First-principles data

transition-state theory on HSE06-D3(BJ)//r²SCAN+rVV10 predicts that the reaction SiH2(g) → SiH2* (addition to dangling bonds; the Si atom bridges the two sites) at neighbouring atoms of two dimers in one row (bare Si and bare Si) on bare Si(001)-2×1 surface (2.36 nm² cell) (remark: r2SCAN+rVV10 missed its lab check on barriers; a lower path may exist; a state with two lone dangling bonds may have a lower, spin-polarized form) has a log k (base 10, s⁻¹) referenced to the adsorbed state, T = 400 °C of 4.4, a log k (base 10, s⁻¹) referenced to the adsorbed state, T = 600 °C of 6.3, a log k (base 10, s⁻¹) referenced to the adsorbed state, T = 800 °C of 7.6 and a log k (base 10, s⁻¹) referenced to the adsorbed state, T = 1000 °C of 8.4.
transition-state theory on HSE06-D3(BJ)//r²SCAN+rVV10 gives the reaction O-SiPh(OMe)2* + H2O + H2O → O-SiPh(OH)(OMe)* + MeOH + H2O (co-reactant's ligand exchange; following O-H* + SiPh(OMe)3 → O-SiPh(OMe)2* + MeOH; the grafted Si is bonded to one O of the surface) on hydroxylated (101) surface of α-cristobalite SiO2, 4.9 OH nm⁻², all single silanols (1.63 nm² cell) (remark: r2SCAN+rVV10 missed its lab check on barriers; a higher saddle may lie on the way; the products lie above the transition state) a log k (base 10, s⁻¹) referenced to the adsorbed state, T = 100 °C of -6.5, a log k (base 10, s⁻¹) referenced to the adsorbed state, T = 200 °C of -2.8, a log k (base 10, s⁻¹) referenced to the adsorbed state, T = 300 °C of -0.3 and a log k (base 10, s⁻¹) referenced to the adsorbed state, T = 400 °C of 1.4.
transition-state theory on HSE06-D3(BJ)//r²SCAN+rVV10 predicts that the reaction CH3* + H* → CH4(g) (recombinative desorption) at the two atoms of one dimer (Si-CH3 and Ge-H) on otherwise passivated Si(001)-(2×1):Cl surface (2.36 nm² cell) (remark: r2SCAN+rVV10 missed its lab check on barriers; a higher saddle may lie on the way; other bonds change too; the surface rearranged as it relaxed) has a common logarithm of the barrier-crossing rate coefficient in s⁻¹ at 400 °C of -4.4, a common logarithm of the barrier-crossing rate coefficient in s⁻¹ at 600 °C of -0.3, a common logarithm of the barrier-crossing rate coefficient in s⁻¹ at 800 °C of 2.3 and a common logarithm of the barrier-crossing rate coefficient in s⁻¹ at 1000 °C of 4.1.